Computed values

According to DD-PBE0 on HSE06 geometries, indium replacing gallium paired with magnesium replacing gallium in beta-Ga₂O₃ (No. 12) (charge +1, spin 1, on the Ga site with 6 O at a mean 2.00 Å and the Ga site with 6 O at a mean 2.00 Å, about C1 symmetry) has a summed spin population Σρ(Ga) of -0.03 electrons, a summed spin population Σρ(In) of 0.00 electrons, a summed spin population Σρ(Mg) of -0.01 electrons and a summed spin population Σρ(O) of 2.04 electrons.
According to r2SCAN on HSE06 geometries, Ga on Si's site next to interstitial Na in alpha-quartz SiO2 (P3221) (charge +1, spin 1/2, about C1 symmetry) (remark: HSE06, which gave the structure, may spread the hole too far) has a summed spin population Σρ(Ga) of -0.01 electrons, a summed spin population Σρ(Na) of 0.00 electrons, a summed spin population Σρ(O) of 1.03 electrons and a summed spin population Σρ(Si) of -0.02 electrons.
According to DD-PBE0 on HSE06 geometries, gallium replacing magnesium paired with a missing magnesium atom in rock-salt MgO (spin-3/2 center with charge +2 and roughly C_2v symmetry) has a summed spin population Σρ(Ga) of 0.00 electrons, a summed spin population Σρ(Mg) of -0.05 electrons and a summed spin population Σρ(O) of 3.05 electrons.
At the r2SCAN on HSE06 geometries level, strontium replacing gallium in alpha-GaN (q = 0, S = 1/2, approximate Cs symmetry) shows a summed spin population Σρ(Ga) of -0.02 electrons, a summed spin population Σρ(N) of 0.98 electrons and a summed spin population Σρ(Sr) of 0.04 electrons.